We ran DFT-r2SCAN on cobalt monoaluminide [Pm-3m] (under [100] uniaxial tensile stress) (remark: not checked against measurements; run without spin, though a magnetic state lies lower at the highest stress; approximate; only a few wavevectors were tested) and found that its ideal strength (true stress, limited by phonon instability) is 24.2 GPa and its critical engineering tensile strain εc for the first lattice instability is 26.2 %.

When CdTe [F-43m] (in shear on (111) along [-1-12], other stresses relaxed) is calculated with DFT-r2SCAN (remark: not checked against measurements; approximate; only a few wavevectors were tested), the elastic-instability-limited theoretical strength (true stress) is 3.51 GPa and the engineering shear strain at which the crystal first becomes unstable is 26.2 %.

When osmium [P6_3/mmc] (under [10-10] uniaxial tensile stress) is calculated with DFT-r2SCAN (remark: not checked against measurements; approximate; only a few wavevectors were tested), the ideal strength (true stress, limited by phonon instability) is 51.8 GPa and the critical engineering tensile strain εc for the first lattice instability is 13.7 %.

We ran DFT-r2SCAN on trimolybdenum silicide [Pm-3n] (structure type Cr3Si, shear plane (001), shear direction [010], other σij = 0) (remark: not checked against measurements; approximate; only a few wavevectors were tested) and found that its ideal strength (true stress, limited by phonon instability) is 23.1 GPa and its engineering shear strain at which the crystal first becomes unstable is 28.5 %.

When ZrN [Fm-3m] (in compression along [100], other stresses relaxed) is calculated with DFT-r2SCAN (remark: not checked against measurements; approximate; only a few wavevectors were tested), the ideal strength (true stress, limited by phonon instability) is 124.8 GPa and the compressive strain (L0 − L)/L0 at the first loss of stability is 12.1 %.